DFT results

ScHf3Os4 in Im-3m / r²SCAN / bulk modulus B0 224 GPa
YIn7N8 in P3m1 / r²SCAN+rVV10 / bulk modulus B0 139 GPa
WNiB in P-62m / r²SCAN / bulk modulus B0 333 GPa
TaPd2 in Immm / r²SCAN+rVV10 / bulk modulus B0 233 GPa
V2Os7C in P-3m1 / r²SCAN / bulk modulus B0 380 GPa
LaBiAl2O6 in R3 / r²SCAN / bulk modulus B0 175 GPa
Te8S in C2 / r²SCAN / bulk modulus B0 15 GPa
ScZrN2 in R-3m / r²SCAN / bulk modulus B0 237 GPa
Cr4C3N in Pmm2 / r²SCAN / bulk modulus B0 370 GPa
D019 Ti3In / r²SCAN / bulk modulus B0 116 GPa
HgSbP in P3m1 / r²SCAN+rVV10 / bulk modulus B0 38 GPa
YHfN2 in Fd-3m / r²SCAN / bulk modulus B0 224 GPa
Zr2PTe2 in R-3m / r²SCAN+D4 / bulk modulus B0 40 GPa
CdZn2TeIBr3 in C222_1 / r²SCAN / bulk modulus B0 11 GPa
K2NaSbSeS3 in Cm / r²SCAN+rVV10 / bulk modulus B0 21 GPa
ordered Ge0.5Si0.5Se2 in I-4 / r²SCAN / bulk modulus B0 22 GPa
ordered Cs0.5Rb0.5Bi in P2_1/c / r²SCAN / bulk modulus B0 11 GPa
Ca2MgN2 in P21/c / r²SCAN / bulk modulus B0 63 GPa
ordered Cd0.5Zn0.5Sb in Pca2_1 / r²SCAN / bulk modulus B0 51 GPa
BaGe2P2 in P4_2mc / r²SCAN / bulk modulus B0 54 GPa
Cu2Be4SiO8 in P4_2/mcm / r²SCAN+U / bulk modulus B0 178 GPa
Er2SiO4Se in Pbcm / r²SCAN / bulk modulus B0 125 GPa
Cu5Zn4Al in P4/m / r²SCAN / bulk modulus B0 136 GPa
MoOF3 in Cm / r²SCAN+U+rVV10 / bulk modulus B0 57 GPa